DFT results

| Formula | Symmetry | Case | Method | Remark | Result |
|---|---|---|---|---|---|
| In-Zn-O in the amorphous phase (In:Zn at. ratio 1:1) | - | Zn atom (neighbours O at 1.93, 1.95 and 1.97 Å; nearest metal Zn at 2.74 Å; 1.89 Å from the defect) at an O vacancy (charge +1; the missing O was bonded to 1 In and 2 Zn; nearest metals Zn at 1.7 Å, Zn at 1.9 Å, In at 2.1 Å, Zn at 3.4 Å and Zn at 3.5 Å) | r²SCAN | not checked against measurements; a learned potential made the glass; the isotropic part lacks core polarization; this form is never the stable one in HSE06 | isotropic part of the ⁶⁷Zn hyperfine interaction 109 MHz; ⁶⁷Zn hyperfine principal value (smallest in magnitude) 102 MHz; principal ⁶⁷Zn hyperfine coupling constant of intermediate magnitude 102 MHz; zinc-67 principal hyperfine parameter A of largest magnitude 123 MHz |
| nickel monoaluminide (NiAl) | Pm-3m | Ga incorporated on the Ni sublattice | r2SCAN + defect scattering theory | not checked against measurements | residual resistivity per atomic percent in the dilute limit 2.55 μΩ cm per at.% |
| indium gallium zinc oxide (ZnInGaO4) | R3m | O vacancy, ordered model, (3 Ga + 1 Zn)-coordinated O site, neutral, 1e20 defects/cm³ | HSE06 (partly with r2SCAN force constants) + T-matrix and Boltzmann transport | the same calculation in r2SCAN missed its lab check; the real, disordered material conducts heat much less well; a lower structure may have been missed; this charge state may not be the stable one | average rate of phonon scattering by defects at 0.5 THz 0.016 ns⁻¹; average rate of phonon scattering by defects at 1 THz 0.25 ns⁻¹; average rate of phonon scattering by defects at 1.5 THz 1.3 ns⁻¹; average rate of phonon scattering by defects at 2 THz 5.8 ns⁻¹; average rate of phonon scattering by defects at 3 THz 53 ns⁻¹; average rate of phonon scattering by defects at 4 THz 27 ns⁻¹ |
| amorphous SiO2 with 4.1 Si-CH3 per nm² | - | reaction aniline → NHPh* + H* (by N-H scission, opening one of the surface's Si-O bonds), 1.45 nm² cell | optB88-vdW//r2SCAN+rVV10 | r2SCAN+rVV10 missed its lab check on barriers; may include the release of crowding strain; one patch of a glass that a learned potential made; the saddle covers only part of the step; the slab may have a lower form | activation energy E_a referenced to the adsorbed state 1.38 eV; E_TS − E(separated reactants) 0.34 eV |